First-principles data

crystal	space group	functional	calculated onset above band gap [eV]	onset of direct absorption at 10 per μm [eV]	direct absorption at 589 nm [per μm]	efficiency of an ideal solar cell 0.5 μm thick by direct absorption [%]
Br2NbSe2	P-1	r2SCAN+rVV10 shifted to the HSE06 gap	0.17	3.17	1.5	19.2
AgBi2S3F	P21/m	r2SCAN shifted to the HSE06 gap + SOC	0.39	2.01	14	22.5
LiNp2Rb3S6	C2/m	r2SCAN+rVV10 shifted to the HSE06 gap	0.01	3.56	0.00	11.3
HO6OsPb2	Cm	r2SCAN shifted to the HSE06 gap	0.14	1.46	23	28.7
BiK2PuSe4	P2/m	r2SCAN+rVV10 shifted to the HSE06 gap	0.39	3.74	0.23	13.4
Cl6SnTiTl	C2/c	r2SCAN+U+rVV10 shifted to the HSE06 gap	0.16	3.50	0.00	6.6
FrLiTe	P4/nmm	r2SCAN+rVV10 shifted to the HSE06 gap	0.13	3.42	0.00	7.0
AlCl4Sb2Se2	P-1	r2SCAN+rVV10 shifted to the HSE06 gap	0.13	2.63	1.1	21.1
MgMn4Nb4O24Ta4	P1	r2SCAN+U shifted to the HSE06 gap	0.14	3.56	2.0	24.1
Ag5LaS4	C2/m	r2SCAN shifted to the HSE06 gap	0.07	2.61	7.0	29.9
Br4Cs2I2Mn	I4/mmm	r2SCAN+U+rVV10 shifted to the HSE06 gap	0.44	1.47	37	13.9
BaSb2Se4	P2_1/c	r2SCAN+rVV10 shifted to the HSE06 gap	0.26	2.19	5.0	20.9